At the r2SCAN meta-GGA level, HfWTi$_2$O$_8$ (C222, #21) shows a DOS near E$_F$ (about ±0.4 eV) of 0.353 states/eV per atom, a spin polarisation of the electronic states near the Fermi level of 82.34 % and a highest spin magnetic moment among all atomic sites of 0.597 Bohr magnetons.
At the DFT (PBEsol) level, a Cr$_\text{Fe}$ center (site 3 of 3) in ScFe$_{12}$ (I4/mmm, #139) (1 out of 24) (remark: doubtful) shows a DOS near E$_F$ (about ±0.4 eV) of 1.233 states/eV per atom, a spin polarisation of the electronic states near the Fermi level of 7.98 %, a total spin magnetic moment of the cell of 39.8 Bohr magnetons and a highest spin magnetic moment among all atomic sites of 2.288 Bohr magnetons.
At the MS-PBEl level, a neutral V$_\text{Rh}$ center in RuRh$_3$ (Pm-3m, #221) (32-atom simulation cell) shows a DOS near E$_F$ (about ±0.4 eV) of 1.205 states/eV per atom.
At the DFT (PBEsol) level, a Bi$_\text{Se}$ center in silver indium selenide (R-3m, #166) (1 out of 26) shows a ΔE$_{sub}$ of 1.3 eV.
According to HSE06 hybrid DFT, a neutral Pt-on-Mg antisite in Mg3Y3PtCuZn (P3) (27-atom cell, from the pure elements) (remark: doubtful: it includes the strain energy of another functional's geometry) has a formation energy E$_f$ of -1.5 eV.
According to HSE06 hybrid DFT, the (010) facet of TiCo$_6$Al$_5$ (Cmmm, #65) (12.0 Å thick film) has a calculated E$_{gap}$ of 0.0 eV.
At the HISS level, TiNb$_2$TaCo$_4$Si$_4$ (Pmm2, #25) shows a calculated E$_{gap}$ of 0.0 eV.
At the r2SCAN meta-GGA level, an Al$_\text{Hg}$ center (site 1 of 3) in CrHg$_5$O$_6$ (C2/c, #15) (1 out of 10) (remark: doubtful: two programs disagree under PBEsol) shows a ΔE$_{sub}$ of -5.9 eV.
At the DFT (PBEsol) level, the (001) surface of PtCu4 (I4/m) (5.5 Å film) (remark: doubtful: the k-mesh, or the interpolation on it, may be too coarse) shows an electron work function of 5.0 eV.
At the DFT-LDA level, Cr15Ge (Pm-3m) shows a DOS near E$_F$ (about ±0.4 eV) of 0.758 states/eV per atom and a highest spin magnetic moment among all atomic sites of 0.000 Bohr magnetons.
According to HSE06 hybrid DFT, a Mg$_\text{Au}$ center in K$_5$AuO$_2$Te (P4/mmm, #123) (1 out of 4) has a calculated largest energy gap near the Fermi level of 1.487 eV, a calculated energy gap between occupied and unoccupied states of 0.364 eV, a total spin magnetic moment of the cell of 1 Bohr magnetons and a highest spin magnetic moment among all atomic sites of 0.027 Bohr magnetons.
At the TM level, the (001) facet of Pb$_4$CdS$_5$ (I4/m, #87) (8.8 Å thick film) shows a conduction band minimum below the vacuum level of 3.3 eV.
According to r2SCAN meta-GGA, the (10-10) surface of MoNi3 (P63/mmc) (13.0 Å film) has a surface energy of 2.5 J/m^2.
According to HSE06 hybrid DFT, a (101) film of PtGaSi (~10 Å thick, indexed on the ordered crystal's axes, outermost Ga replaced by Sn) has a calculated E$_{gap}$ of 0.0 eV.
According to r2SCAN meta-GGA, a N$_\text{O}$ center (6-fold site) in BaLaFeNbO$_6$ (I-4, #82) (1 out of 24) (remark: doubtful: the reference from which the result counts may be unsound) has a ΔE$_{sub}$ of 2.7 eV.
At the HSE12s+SOC level, Cs$_2$SnZn$_2$Te$_4$ (P-1, #2) shows a calculated largest energy gap near the Fermi level of 0.955 eV and a calculated energy gap between occupied and unoccupied states of 0.955 eV.
At the r2SCAN meta-GGA level, a neutral Zr$_\text{Ru}$ center in Zr$_2$RuGe$_2$ (P4/mbm, #127) (30-atom supercell, elemental reference states) shows a formation energy E$_f$ of 1.8 eV.
At the r²SCAN+D3(BJ) level, the (010) facet of copper germanate (P2$_1$/c, #14) (10.1 Å thick film) shows a highest spin magnetic moment among all atomic sites of 0.689 Bohr magnetons.
According to DFT (PBEsol), IrCo$_5$ (P-62m, #189) has a ΔH$_f$ of 0.0 eV atom⁻¹.
At the OFR2 level, an As$_\text{Sb}$ center in Hf$_5$Ga$_2$Sb (Fmmm, #69) (1 out of 4) shows a DOS near E$_F$ (about ±0.4 eV) of 0.977 states/eV per atom.
At the DFT (PBEsol) level, Y6SiSe3S2 (C2/m) shows an average volume per atom of 22 Å^3/atom.
According to HSE06 hybrid DFT, the (010) facet of Fe$_9$Ge (C2/m, #12) (6.0 Å thick film) (remark: doubtful: it includes the strain energy of another functional's geometry) has a surface energy of 2.0 J/m^2.
According to HSEsol+SOC, the (11-20) facet of BaNiGe$_2$ (R-3m, #166) (8.1 Å thick film) (remark: doubtful: it includes the strain energy of another functional's geometry) has a surface energy of 0.8 J/m^2.
According to r2SCAN meta-GGA, a neutral V$_\text{Ti}$ center in Ti$_2$MoAu (Fm-3m, #225) (32-atom supercell, elemental reference states) has a formation energy E$_f$ of 2.6 eV.